Computed values

[r²SCAN+rVV10] La–Sc co-doped polar o-phase ZrO2 (Pca2_1) with La on 3.12% and Sc on 3.12% of cation sites, compensated by vacancies on 1.56% of O sites, unstressed, one Zr30LaScO63 SQS, uniform polarization inversion, polar → tetragonal → reversed polar (remark: this method missed its lab check; real films switch at far lower fields): intrinsic coercive field from max. dE/dP along the path, forward switching = 8.6 MV/cm, intrinsic coercive field for backward switching, from the steepest slope of the energy path = 4.6 MV/cm
[optB86b-vdW on r²SCAN geometries] TaN [P-62m], interstitial Na (remark: not checked against measurements; may not be converged with the cell's size): E_sol(Na) vs. bulk Na = 9.40 eV
[HSE06 on r²SCAN geometries] amorphous Ga-Zn oxide (Ga:Zn = 5:1), O atom (bonded to 2 Ga and 1 Zn; 2.98 Å from the defect) at interstitial H (charge -1; as a hydroxyl; nearest metals Ga at 2.3 Å, Ga at 2.3 Å, Zn at 3.0 Å, Ga at 3.0 Å and Ga at 3.1 Å) (remark: such values missed their lab check; a learned potential made the glass; the structure isn't a minimum in HSE06; metals trap two of the electrons): ¹⁷O quadrupole coupling C_Q (eQV_zz/h) = 6.01 MHz
[RPBE on r²SCAN geometries] VN [P-6m2], interstitial Sn (remark: not checked against measurements; it pushes an atom of V off its site): E_sol(Sn) vs. bulk Sn = 15.07 eV